SiH3N(CH3)2* → N(CH3)2* + SiH3* on F-precovered, Si-terminated NbSi2(10-12) (16.3 F/nm²), supercell area of 1.53 nm²; RPBE//rev-vdW-DF2 (remark: the layer has a lower arrangement that the search missed; a structure isn't fully relaxed; the surface itself rearranges; the layer rearranges into a higher form than its reference, and a lower one may exist; may include a further rebuilding of the surface; the barrier may be too low, as DFT didn't follow the whole path); transition-state level on the energy profile, with the gas-phase reactant as zero 2.75 eV
the reaction RhCl(PF3)2* → Rh(PF3)2* + Cl* on Rh(111) precovered with 15.9 Zn per nm², 1.57 nm² cell; r2SCAN+rVV10//rev-vdW-DF2 (remark: the same calculation in rev-vdW-DF2 missed its lab check on clean surfaces' barriers; the slab's lower magnetic state isn't used); transition-state level on the energy profile, with the gas-phase reactant as zero -2.85 eV; transition-state destabilisation relative to the clean surface, both energies referenced to the gas (positive = less stable) 0.81 eV
CH3CH2OH(ads) → CH2CH2OH(ads) + H(ads) on Mo(110) at a CH2CHCHCH2 precoverage of 1.8 nm⁻², supercell area of 1.12 nm²; r2SCAN+rVV10//rev-vdW-DF2 (remark: the same calculation in rev-vdW-DF2 missed its lab check on clean surfaces' barriers; the layer has a lower arrangement that the search missed; any barrier to entering the layer is left out); transition-state level on the energy profile, with the gas-phase reactant as zero -0.17 eV
CH3CH(CH3)OH(ads) → CH3CH(CH3)O(ads) + H(ads) on Ru(0001) at a CO precoverage of 9.8 nm⁻², supercell area of 1.02 nm²; RPBE//rev-vdW-DF2 (remark: the barrier may be too high, as the path starts above the reactants' lowest state; any barrier to entering the layer is left out); transition-state level on the energy profile, with the gas-phase reactant as zero 1.80 eV
surface dissociation step H2(ad) → 2 H(ad) on iridium(211) with a pre-existing oxygen coverage of 9.1 atoms per nm², supercell area of 1.09 nm²; RPBE//rev-vdW-DF2 (remark: the layer has a lower arrangement that the search missed; the search may have missed a lower arrangement of the layer; the saddle is mainly another motion than the bond's breaking); transition-state level on the energy profile, with the gas-phase reactant as zero 0.39 eV